Calculated properties

Compound; Symmetry; Case; Method; Remark; Result
Ag3SiF7; Cm; -; DD-RSH-CAM; -; calculated gap between filled and empty levels 5.621 eV
SnTeS4; Pmn2_1; Ga_Te, 1 in 4; HSE06+D3(BJ); -; calculated gap between filled and empty levels 0.000 eV
Ga3AlAs2Sb2; P1; neutral Ga_As (next to 1 Al and 3 Ga), 32-atom cell; HSE06 hybrid DFT; doubtful: a hybrid seldom loses a moment, so this one has probably kept a false state from its start; "calculated gap between filled and empty levels 0.000 eV; net spin moment of the cell 0.000 μB; largest spin moment on one atom 0.000 μB"
HfPt2S3Se3; P3m1; neutral V_S (site 1 of 3), 36-atom cell; rVV10; -; calculated gap between filled and empty levels 0.000 eV
calcium vanadium oxide CaV2O5; Pmmn; -; HSE06 hybrid DFT; -; "calculated gap between filled and empty levels 3.261 eV; largest spin moment on one atom 0.783 μB"
In6GaP3As4; R3m; Ge_In (site 3 of 6), 5.56% Ge; HSEsol; -; calculated gap between filled and empty levels 0.000 eV
In2Al4AsSb5; P1; neutral V_Al (site 4 of 4), 24-atom cell; GGA-PBEsol; -; calculated gap between filled and empty levels 0.000 eV
barium tungsten oxide Ba2WO5; Pnma; Ce_Ba (site 1 of 2), 1 in 8; HSE06 hybrid DFT; -; "calculated gap between filled and empty levels 0.000 eV; largest spin moment on one atom 0.990 μB"